Calculated properties

According to PBEsol on r2SCAN+rVV10 geometries, an unsupported 6-cation-layer (100) slab cleaved from ferroelectric o-Hf₀.₅Zr₀.₅O₂ (Pca21) (polar axis c, Hf and Zr in alternate planes, 1×2 cell, bare, doped with 1 Ge for Hf per 51 Å² cell, dopants in the outermost cation layer at the face with the lower vacuum level before doping) (remark: the same calculation in r2SCAN+rVV10 missed its lab check; the doped film is only metastable; includes the doped film's leaving its phase with the dopants in the middle) has a segregation energy from the film's middle (negative if favorable) of -0.494 eV per Ge.